Computed values

We ran r2SCAN on HSE06 geometries on Ir on Zn's site in wurtzite ZnO (space group P63mc) (charge +2, spin 1/2, about Cs symmetry, nucleus: O with 4 Zn at 1.93 to 1.98 Å, 4.87 Å from the atom with the most spin, mean of 2 alike) (remark: sensitive to the k-mesh; in a test radical the isotropic part was over 25% off the all-electron value) and found that its isotropic part of the ¹⁷O hyperfine tensor is -1.23 MHz and its axial component of the ¹⁷O hyperfine tensor, (A∥ − A$_{iso}$)/2 is -0.60 MHz.
When the complex formed by silicon incorporated on the hafnium sublattice and yttrium incorporated on the hafnium sublattice in monoclinic HfO$_2$ (space group P2$_1$/c, No. 14) (charge 0, spin 1/2, about C1 symmetry, nucleus: O with 1 Si at 1.74 Å, 1 Hf at 2.24 Å and 1 Y at 2.77 Å, 2.13 Å from the atom with the most spin) is calculated with HSE06 (remark: a lower, rearranged state exists), the isotropic part of the ¹⁷O hyperfine tensor is -68.6 MHz, the axial component of the ¹⁷O hyperfine tensor, (A∥ − A$_{iso}$)/2 is -75.7 MHz, the ¹⁷O quadrupolar coupling constant C$_Q$ is 8.19 MHz, the quadrupole asymmetry parameter is 0.54, the Voronoi spin population of the atom is 0.464 electrons and the site-projected net spin of s character (PAW sphere) is 0.012 electrons.
We ran DD-PBE0 on HSE06 geometries on the complex formed by hafnium incorporated on the aluminum sublattice and a vacancy on the aluminum sublattice in sapphire (Al$_2$O$_3$) (charge +1, spin 3/2, about C1 symmetry, nucleus: O with 3 Al at 1.87 to 1.95 Å, with the most spin) (remark: the ground state is unsure) and found that its isotropic part of the ¹⁷O hyperfine tensor is -18.9 MHz, its axial component of the ¹⁷O hyperfine tensor, (A∥ − A$_{iso}$)/2 is -42.6 MHz, its ¹⁷O quadrupolar coupling constant C$_Q$ is -13.9 MHz and its Voronoi spin population of the atom is 0.835 electrons.
We ran DD-PBE0 on HSE06 geometries on the complex formed by carbon incorporated on the oxygen sublattice and tin incorporated on the indium sublattice in bixbyite In$_2$O$_3$ (space group Ia$\bar{3}$, No. 206) (charge 0, spin 1/2, on the In site with 6 O at a mean 2.18 Å, about C1 symmetry, nucleus: O with 4 In at 2.16 to 2.21 Å, 2.91 Å from the atom with the most spin) and found that its isotropic part of the ¹⁷O hyperfine tensor is -21.6 MHz, its axial component of the ¹⁷O hyperfine tensor, (A∥ − A$_{iso}$)/2 is -6.93 MHz, its ¹⁷O quadrupolar coupling constant C$_Q$ is 1.10 MHz and its Voronoi spin population of the atom is 0.043 electrons.
We ran PBEsol on HSE06 geometries on Si on Ge's site next to a vacancy of Ge in rutile GeO2 (space group P42/mnm) (charge -2, spin 1, about C1 symmetry, nucleus: O with 2 Ge at 1.90 to 1.91 Å, with the most spin) and found that its isotropic part of the ¹⁷O hyperfine tensor is -11.6 MHz, its axial component of the ¹⁷O hyperfine tensor, (A∥ − A$_{iso}$)/2 is -44.9 MHz and its Voronoi spin population of the atom is 0.604 electrons.
We ran r2SCAN on HSE06 geometries on the complex formed by nitrogen incorporated on the oxygen sublattice and yttrium incorporated on the zirconium sublattice in monoclinic ZrO$_2$ (charge -1, spin 1/2, on the O site with 4 Zr at a mean 2.21 Å, about C1 symmetry, nucleus: O with 3 Zr at 2.13 to 2.24 Å and 1 Y at 2.29 Å, 2.81 Å from the atom with the most spin) (remark: this charge is never the stable one; in a test radical the isotropic part was over 25% off the all-electron value) and found that its isotropic part of the ¹⁷O hyperfine tensor is -5.93 MHz and its axial component of the ¹⁷O hyperfine tensor, (A∥ − A$_{iso}$)/2 is -4.17 MHz.
We ran PBEsol on HSE06 geometries on Tc on Ti's site in rutile TiO2 (space group P42/mnm) (charge -1, spin 1, about D2h symmetry, nucleus: O with 3 Ti at 1.92 to 2.02 Å, 3.5 Å from the atom with the most spin, mean of 4 alike) and found that its isotropic part of the ¹⁷O hyperfine tensor is 0.45 MHz, its axial component of the ¹⁷O hyperfine tensor, (A∥ − A$_{iso}$)/2 is -0.12 MHz, its ¹⁷O quadrupolar coupling constant C$_Q$ is 1.09 MHz and its Voronoi spin population of the atom is -0.001 electrons.
When cobalt incorporated on the hafnium sublattice in HfZrO$_4$ (space group Pc, No. 7) (polar orthorhombic phase, Hf and Zr in alternate (001) planes, charge -3, spin 1, about C1 symmetry, nucleus: O with 1 Hf at 1.98 Å, 1 Zr at 2.04 Å and 1 Co at 2.09 Å, 2.09 Å from the atom with the most spin) is calculated with DD-PBE0 on HSE06 geometries, the isotropic part of the ¹⁷O hyperfine tensor is -13.1 MHz, the axial component of the ¹⁷O hyperfine tensor, (A∥ − A$_{iso}$)/2 is -1.98 MHz, the ¹⁷O quadrupolar coupling constant C$_Q$ is -1.80 MHz and the Voronoi spin population of the atom is 0.012 electrons.
When vanadium incorporated on the lanthanum sublattice in hexagonal La$_2$O$_3$ (charge +1, spin 1/2, about Cs symmetry, nucleus: O with 1 V at 1.86 Å and 3 La at 2.56 to 2.62 Å, 1.86 Å from the atom with the most spin) is calculated with DD-PBE0 on HSE06 geometries, the isotropic part of the ¹⁷O hyperfine tensor is -0.36 MHz, the axial component of the ¹⁷O hyperfine tensor, (A∥ − A$_{iso}$)/2 is -9.40 MHz, the ¹⁷O quadrupolar coupling constant C$_Q$ is -1.78 MHz and the Voronoi spin population of the atom is 0.043 electrons.
We ran PBEsol on HSE06 geometries on the complex formed by carbon incorporated on the oxygen sublattice and lithium incorporated on the gallium sublattice in beta-Ga$_2$O$_3$ (space group C2/m, No. 12) (charge +1, spin 1/2, on the Ga site with 6 O at a mean 2.00 Å and the O site with 4 Ga at a mean 2.01 Å, about Cs symmetry, nucleus: O with 3 Ga at 1.83 to 1.88 Å, 2.62 Å from the atom with the most spin) (remark: this charge is never the stable one) and found that its isotropic part of the ¹⁷O hyperfine tensor is -28.5 MHz, its axial component of the ¹⁷O hyperfine tensor, (A∥ − A$_{iso}$)/2 is -6.68 MHz, its ¹⁷O quadrupolar coupling constant C$_Q$ is 5.21 MHz and its Voronoi spin population of the atom is 0.041 electrons.
When the complex formed by boron incorporated on the magnesium sublattice and interstitial hydrogen in rock-salt MgO (charge +1, spin 1/2, about Cs symmetry, nucleus: O with 1 H at 1.15 Å and 5 Mg at 2.12 to 2.14 Å, 2.62 Å from the atom with the most spin) is calculated with HSE06 (remark: this charge is never the stable one), the isotropic part of the ¹⁷O hyperfine tensor is -137 MHz, the axial component of the ¹⁷O hyperfine tensor, (A∥ − A$_{iso}$)/2 is -26.4 MHz, the ¹⁷O quadrupolar coupling constant C$_Q$ is -4.86 MHz, the quadrupole asymmetry parameter is 0.04, the Voronoi spin population of the atom is 0.160 electrons and the site-projected net spin of s character (PAW sphere) is 0.016 electrons.
When Al on Si's site next to a vacancy of O in ZrSiO4 (space group I41/amd) (charge +2, spin 1/2, about C1 symmetry, nucleus: O with 1 Si at 1.62 Å and 2 Zr at 2.14 to 2.28 Å, 2.61 Å from the atom with the most spin) is calculated with HSE06, the isotropic part of the ¹⁷O hyperfine tensor is -10.6 MHz, the axial component of the ¹⁷O hyperfine tensor, (A∥ − A$_{iso}$)/2 is -5.50 MHz, the ¹⁷O quadrupolar coupling constant C$_Q$ is 2.70 MHz, the quadrupole asymmetry parameter is 0.88, the Voronoi spin population of the atom is 0.029 electrons and the site-projected net spin of s character (PAW sphere) is 0.001 electrons.
We ran HSE06 on the complex formed by hafnium incorporated on the silicon sublattice and nitrogen incorporated on the oxygen sublattice in α-quartz SiO$_2$ (charge +1, spin 1, about C1 symmetry, nucleus: O with 2 Si at 1.60 to 1.62 Å, 2.62 Å from the atom with the most spin) and found that its isotropic part of the ¹⁷O hyperfine tensor is -9.37 MHz, its axial component of the ¹⁷O hyperfine tensor, (A∥ − A$_{iso}$)/2 is -2.47 MHz, its ¹⁷O quadrupolar coupling constant C$_Q$ is -5.11 MHz, its quadrupole asymmetry parameter is 0.17, its Voronoi spin population of the atom is 0.032 electrons and its site-projected net spin of s character (PAW sphere) is 0.002 electrons.
We ran HSE06 on germanium incorporated on the hafnium sublattice in zircon-type HfSiO$_4$ (charge +1, spin 1/2, about C1 symmetry, nucleus: O with 1 Si at 1.57 Å and 1 Hf at 2.08 Å, 2.56 Å from the atom with the most spin) and found that its isotropic part of the ¹⁷O hyperfine tensor is -10.4 MHz, its axial component of the ¹⁷O hyperfine tensor, (A∥ − A$_{iso}$)/2 is -13.3 MHz, its Voronoi spin population of the atom is 0.076 electrons, its site-projected net spin of s character (PAW sphere) is 0.002 electrons and its p-orbital spin population in the atom's PAW sphere is 0.068 electrons.
When iridium incorporated on the titanium sublattice in tetragonal SrTiO$_3$ (space group I4/mcm, No. 140) (charge +2, spin 3/2, about C1 symmetry, nucleus: O with 2 Ti at 1.87 to 2.05 Å and 2 Sr at 2.67 to 2.69 Å, 4.28 Å from the atom with the most spin, mean of 2 alike) is calculated with PBEsol on HSE06 geometries (remark: some of the distortion may be the host's own), the isotropic part of the ¹⁷O hyperfine tensor is -0.40 MHz, the axial component of the ¹⁷O hyperfine tensor, (A∥ − A$_{iso}$)/2 is -0.85 MHz, the ¹⁷O quadrupolar coupling constant C$_Q$ is -0.56 MHz and the Voronoi spin population of the atom is 0.015 electrons.
When Ca on Y's site next to Ge on Y's site in cubic Y2O3 (space group Ia-3) (charge +2, spin 1, on the Y site with 6 O at a mean 2.28 Å and the Y site with 6 O at a mean 2.28 Å, about C1 symmetry, nucleus: O with 4 Y at 2.20 to 2.36 Å, 2.76 Å from the atom with the most spin) is calculated with PBEsol on HSE06 geometries, the isotropic part of the ¹⁷O hyperfine tensor is -5.29 MHz, the axial component of the ¹⁷O hyperfine tensor, (A∥ − A$_{iso}$)/2 is -9.33 MHz, the ¹⁷O quadrupolar coupling constant C$_Q$ is 1.35 MHz and the Voronoi spin population of the atom is 0.121 electrons.